Calculated properties

HSE06 on r2SCAN geometries gives a Zn atom (bonded to 4 O at 1.90 to 2.08 Å) in amorphous InGaZnO4 of low density (5.24 g/cm³) (defect-free, quenched sample 7) (remark: such values missed their lab check; a learned potential made the glass; the sign means little, as η is near 1) a ⁶⁷Zn quadrupolar coupling constant C_Q of -20.7 MHz.